DFT results

ScZr5 (space group Cmmm) was studied in DFT-r2SCAN, where its mean Bader charge (Sc) equals 1.16 e and its mean Bader charge (Zr) equals -0.22 e.
ordered Ga0.5Al0.5Cl2 (space group Pnna) was studied in r2SCAN+rVV10, where its mean Bader charge (Ga) equals 0.79 e, its mean Bader charge (Al) equals 2.46 e and its mean Bader charge (Cl) equals -0.81 e.
sodium europium molybdate (space group I-4) was studied in DFT-r2SCAN, where its mean Bader charge (Na) equals 0.90 e, its mean Bader charge (Eu) equals 2.22 e, its mean Bader charge (Mo) equals 2.76 e and its mean Bader charge (O) equals -1.08 e.
CsSn4O8 (space group I4/m) was studied in DFT-r2SCAN, where its mean Bader charge (Cs) equals 0.87 e, its mean Bader charge (Sn) equals 2.41 e and its mean Bader charge (O) equals -1.31 e.
Cu3Au2Ga2 (space group C2/m) was studied in DFT-r2SCAN, where its mean Bader charge (Cu) equals 0.05 e, its mean Bader charge (Au) equals -0.58 e and its mean Bader charge (Ga) equals 0.51 e.
Within DFT-r2SCAN, AgNiS2 (space group R-3m) is found to have a mean Bader charge (Ag) of 0.31 e, a mean Bader charge (Ni) of 0.80 e and a mean Bader charge (S) of -0.55 e.
Within DFT-r2SCAN, LaN2 (space group C2/c) is found to have a mean Bader charge (La) of 1.83 e and a mean Bader charge (N) of -0.91 e.
BaIn2Al2 (space group P4/nmm) was studied in DFT-r2SCAN, where its mean Bader charge (Ba) equals 1.22 e, its mean Bader charge (In) equals -0.92 e and its mean Bader charge (Al) equals 0.31 e.